| Crystal | Space group | Case | Method | Electron affinity [eV] |
|---|---|---|---|---|
| Gd₂(C₃H₂O₆)₃·6H₂O(01-12) slab | #155 | terminated by O (out of HO) over C, H (out of HO) and CHO, from the bulk band edges | HSE06 hybrid DFT | 2.4 |
| Ba₃V₂O₃S₄(11-20) slab | #173 | terminated by Ba over S, from the bulk band edges | r2SCAN meta-GGA | 2.4 |
| half-Heusler NbFeSb(100) slab | - | terminated by a half layer of Fe over NbSb, from the bulk band edges | HSE06 hybrid DFT | 2.8 |
| RbAg3Te2 | C2/m | (010) surface, ending in RbAg3Te2 over RbAg3Te2, from the bulk band edges | HSE06 hybrid DFT | 3.6 |
| ordered Sr₀.₅Ca₀.₅O₂(100) slab | #5 | terminated by O over a half layer of O and SrCa, from the bulk band edges | r2SCAN meta-GGA | 3.2 |
| Cs₂Cu₃ZrF₁₂(0001) slab | #166 | terminated by 3 F over 3 Cu, from the bulk band edges | HSE06 hybrid DFT | 3.5 |
| Y₃AsO₆(110) slab | #36 | terminated by Y over O, from the bulk band edges | r2SCAN meta-GGA | 1.8 |
| BaMnP₂O₇(010) slab | #2 | terminated by 2 O over Mn, from the bulk band edges | r2SCAN+U | 1.6 |